DFT results

InGaZnO₄ in the amorphous state, O atom (neighbours Ga at 1.89 Å (which has 5 O), Zn at 1.99 Å (4 O), Zn at 2.06 Å (4 O), Ga at 2.10 Å (5 O); 2.58 Å from the defect) at an O vacancy holding two H (charge +1; as two H on metals; the missing O was bonded to 2 In, 1 Ga and 1 Zn; nearest metals Ga at 2.1 Å, In at 2.2 Å, Zn at 2.3 Å, In at 2.5 Å and Zn at 3.2 Å) by HSE06 on r2SCAN geometries (remark: a learned potential made the glass; the structure isn't a minimum in HSE06; this form is never the stable one in HSE06) => net s spin on the atom (in its PAW sphere) 0.003 electrons, net p spin on the atom (in its PAW sphere) 0.074 electrons